{"compound": "reaction RhCp(CO)2* → Rh(cyclo[CCHCHCHCH])(CO)2* + H* on Rh(111) precovered with 1.3 (Cp) per nm²", "system": "cell cross-section 1.57 nm^2", "method": "harmonic transition-state theory on optB88-vdW//rev-vdW-DF2", "remark": "the same calculation in rev-vdW-DF2 missed its lab check on clean surfaces' barriers; it may split as it lands; the barrier may be too high, as the path starts above the reactants' lowest state; may be too fast, as any rise to the separated fragments isn't counted", "200 °C forward rate constant, log10(k/s⁻¹)": 5.6, "300 °C forward rate constant, log10(k/s⁻¹)": 6.8, "400 °C forward rate constant, log10(k/s⁻¹)": 7.7}
{"compound": "decomposition of surface-bound CH2CHCHCH to surface-bound CH2CHCHC and hydrogen adatom on Ru(10-11)", "method": "harmonic transition-state theory on rev-vdW-DF2", "remark": "this method missed its lab check on barriers", "200 °C forward rate constant, log10(k/s⁻¹)": 11.6, "300 °C forward rate constant, log10(k/s⁻¹)": 11.8, "400 °C forward rate constant, log10(k/s⁻¹)": 12.0, "log10 of the reverse rate constant in s⁻¹ at 300 °C, per site at unit coverages": 5.2}
{"compound": "reaction IrO(Cp)* → IrO* + (Cp)* on Ir(211)", "method": "harmonic transition-state theory on optB88-vdW//rev-vdW-DF2", "remark": "the same calculation in rev-vdW-DF2 missed its lab check on barriers; no saddle, as the path falls straight to the products", "200 °C forward rate constant, log10(k/s⁻¹)": 13.0, "300 °C forward rate constant, log10(k/s⁻¹)": 13.1, "400 °C forward rate constant, log10(k/s⁻¹)": 13.1, "log10 of the reverse rate constant in s⁻¹ at 300 °C, per site at unit coverages": 4.0}
{"compound": "reaction Mo((CH3)3CN)2(N(CH3)2)N* + H* → Mo((CH3)3CN)2N* + HN(CH3)2* on Mo/N-terminated β-Mo2N(001)", "method": "harmonic transition-state theory on r²SCAN+rVV10//rev-vdW-DF2", "remark": "the same calculation in rev-vdW-DF2 missed its lab check on barriers; the program warned about an electronic state", "200 °C forward rate constant per site at unit coverages, log10(k/s⁻¹)": -4.5, "300 °C forward rate constant per site at unit coverages, log10(k/s⁻¹)": -1.3, "400 °C forward rate constant per site at unit coverages, log10(k/s⁻¹)": 0.9, "log10 of the reverse rate constant in s⁻¹ at 300 °C, per site at unit coverages": 3.9}
{"compound": "the reaction SiH2Cl* → SiHCl* + H* on Cu(111)", "method": "harmonic transition-state theory on rev-vdW-DF2", "remark": "this method missed its lab check on barriers", "200 °C forward rate constant, log10(k/s⁻¹)": 10.7, "300 °C forward rate constant, log10(k/s⁻¹)": 11.2, "400 °C forward rate constant, log10(k/s⁻¹)": 11.6, "log10 of the reverse rate constant in s⁻¹ at 300 °C, per site at unit coverages": 11.4}
{"compound": "splitting of CoH(PF3)* into co-products CoH* and PF3* on the (0001) face of cobalt", "method": "harmonic transition-state theory on optB88-vdW//rev-vdW-DF2", "remark": "the same calculation in rev-vdW-DF2 missed its lab check on barriers; a ligand is bound by another atom than usual", "200 °C forward rate constant, log10(k/s⁻¹)": 7.7, "300 °C forward rate constant, log10(k/s⁻¹)": 8.6, "400 °C forward rate constant, log10(k/s⁻¹)": 9.3}
{"compound": "surface step TiI4* + Al* ⟶ TiI3* + AlI* on Al3Ti(110) terminated by Al", "method": "harmonic transition-state theory on RPBE//rev-vdW-DF2", "200 °C forward rate constant per site at unit coverages, log10(k/s⁻¹)": 9.7, "300 °C forward rate constant per site at unit coverages, log10(k/s⁻¹)": 10.3, "400 °C forward rate constant per site at unit coverages, log10(k/s⁻¹)": 10.7, "log10 of the reverse rate constant in s⁻¹ at 300 °C, per site at unit coverages": 6.1}
{"compound": "elementary reaction Mo(acac)3(ads) → Mo(CH3C(O)CC(CH3)O)(acac)2(ads) + H(ads) on the Mo(110) surface", "system": "acac: acetylacetonate", "method": "harmonic transition-state theory on rev-vdW-DF2", "remark": "this method missed its lab check on barriers", "200 °C forward rate constant, log10(k/s⁻¹)": 7.8, "300 °C forward rate constant, log10(k/s⁻¹)": 8.9, "400 °C forward rate constant, log10(k/s⁻¹)": 9.7, "log10 of the reverse rate constant in s⁻¹ at 300 °C, per site at unit coverages": 4.9, "log₁₀ of the surface reaction probability per collision from the gas phase at 300 °C": 0.0}